PBE+D3(BJ) gives BaSrH3NSe6 in P-62c, No. 190 (remark: doubtful: it includes the strain energy of another functional's geometry) a formation energy of -0.46 eV/atom.

revPBE predicts that the hcp silver(10-10) surface in P6_3/mmc, No. 194 (t_film = 14.9 Å) has an E_surf of 0.77 J/m2. In the lab, Ag (Fm-3m) shows a mean surface energy of 1.14 J/m² (crystal-vapor).

DFT (r2SCAN) predicts that LaCu2Ge2 in I4/mmm, No. 139 has a density of states N(E) averaged over approximately EF ± 0.4 eV of 0.262 states/eV per atom.

DFT (LDA) predicts that the (100) surface of D022 TiAl3 in I4/mmm (11.5 Å film) has a density of states N(E) averaged over approximately EF ± 0.2 eV of 0.643 states/eV per atom.